Calculated properties

crystal, symmetry, case, functional, remark, result
BiMg3I3, Pm, -, PBEsol, -, hole conductivity effective mass (directional harmonic mean) 0.289 mₑ
ordered AgI0.25Cl0.75, Pm-3m, -, PBEsol, -, hole conductivity effective mass (directional harmonic mean) 0.415 mₑ; polycrystalline shear modulus in the Voigt-Reuss-Hill approximation 10.39 GPa; Hill Young's modulus E_H 29.29 GPa; maximum zone-centre phonon frequency ω_max of the modelled cell 161.8 cm⁻¹; formation energy referenced to the Fm-3m phases of AgCl and AgI 17.07 meV per atom; Poisson's ratio (Hill) 0.409
Al4ZnP4S, R3m, -, r2SCAN+SOC, -, hole conductivity effective mass (directional harmonic mean) 0.466 mₑ
ordered Rb2PdSe1.5S0.5, Cm, -, PBEsol, doubtful, hole conductivity effective mass (directional harmonic mean) 1.453 mₑ
SnAgCuBaS3Se, P1, -, SOGGA, -, hole conductivity effective mass (directional harmonic mean) 0.788 mₑ
KRbSe, Pnma, -, HSE12s, -, hole conductivity effective mass (directional harmonic mean) 1.578 mₑ; polycrystalline shear modulus in the Voigt-Reuss-Hill approximation 8.96 GPa; Hill Young's modulus E_H 22.94 GPa; maximum zone-centre phonon frequency ω_max of the modelled cell 145.1 cm⁻¹; Poisson's ratio (Hill) 0.280; v_L (polycrystal) 3.079 km/s
BiNa5F8, C2/m, -, PBEsol, doubtful: it relaxed to a cell whose proportions differ from the given one's by over 8%, hole conductivity effective mass (directional harmonic mean) 5.692 mₑ; polycrystalline shear modulus in the Voigt-Reuss-Hill approximation 11.94 GPa; Hill Young's modulus E_H 31.98 GPa; Poisson's ratio (Hill) 0.340; v_L (polycrystal) 3.717 km/s
Cs2TeN2, R-3m, -, BEEF-vdW, -, hole conductivity effective mass (directional harmonic mean) 1.822 mₑ; polycrystalline shear modulus in the Voigt-Reuss-Hill approximation 6.04 GPa; Hill Young's modulus E_H 15.24 GPa; C11 17.46 GPa; C12 7.43 GPa
SrCaO2, R-3m, -, AM05, -, hole conductivity effective mass (directional harmonic mean) 0.812 mₑ; polycrystalline shear modulus in the Voigt-Reuss-Hill approximation 67.86 GPa; Hill Young's modulus E_H 166.2 GPa; C11 187.9 GPa; C12 56.70 GPa
MnPb2I6, P-31m, -, rVV10, doubtful, hole conductivity effective mass (directional harmonic mean) 0.878 mₑ
In5AuS4Se4, P-42m, -, r2SCAN, doubtful, hole conductivity effective mass (directional harmonic mean) 0.927 mₑ
Cd3SeSTe, C2221, -, r2SCAN+D4, -, hole conductivity effective mass (directional harmonic mean) 0.258 mₑ; formation energy referenced to the I-4m2 phases of Cd3Se2Te and Cd3S2Te 0.409 meV per atom
GaSc2YN4, Cmmm, -, r2SCAN, -, hole conductivity effective mass (directional harmonic mean) 0.401 mₑ
RhTiLiGe, F-43m, -, WC, doubtful, hole conductivity effective mass (directional harmonic mean) 1.064 mₑ
ordered In0.5Al0.5BAs2, Pmm2, -, r2SCAN, doubtful, hole conductivity effective mass (directional harmonic mean) 0.182 mₑ
MgZn2HgTe4, Pm, -, PBEsol, -, hole conductivity effective mass (directional harmonic mean) 0.155 mₑ
Sr2PCl, R-3m, on the lattice of Ba2PCl, optB88-vdW, -, hole conductivity effective mass (directional harmonic mean) 0.768 mₑ
GaBAl4N6, Cm, -, r2SCAN+D3(BJ)-ATM, -, hole conductivity effective mass (directional harmonic mean) 0.657 mₑ; maximum zone-centre phonon frequency ω_max of the modelled cell 820.6 cm⁻¹; formation energy referenced to the Imm2 phases of GaAl2N3 and BAl2N3 26.03 meV per atom
ordered Mg0.5Zn1.5OS, C2, -, PBEsol, -, hole conductivity effective mass (directional harmonic mean) 0.514 mₑ; polycrystalline shear modulus in the Voigt-Reuss-Hill approximation 33.00 GPa; Hill Young's modulus E_H 89.13 GPa; maximum zone-centre phonon frequency ω_max of the modelled cell 512.8 cm⁻¹; formation energy referenced to the I-42d phases of Zn2OS and Mg2OS -2.597 meV per atom; Poisson's ratio (Hill) 0.351
BiAuSrBa, F-43m, -, LDA, -, hole conductivity effective mass (directional harmonic mean) 0.165 mₑ; polycrystalline shear modulus in the Voigt-Reuss-Hill approximation 18.39 GPa; Hill Young's modulus E_H 48.18 GPa; C11 76.02 GPa; C12 25.44 GPa
Cd2Zn3S4Se, Imm2, -, r2SCAN, -, hole conductivity effective mass (directional harmonic mean) 0.416 mₑ
In2YRbCl6, R3, -, PBEsol, -, hole conductivity effective mass (directional harmonic mean) 1.775 mₑ; polycrystalline shear modulus in the Voigt-Reuss-Hill approximation 2.88 GPa; Hill Young's modulus E_H 8.09 GPa; C11 24.08 GPa; C12 20.25 GPa
GaAuSSe, I212121, -, r2SCAN, -, hole conductivity effective mass (directional harmonic mean) 0.868 mₑ
ordered NaLiZnSe0.5S1.5, Cm, -, PBEsol, doubtful, hole conductivity effective mass (directional harmonic mean) 0.675 mₑ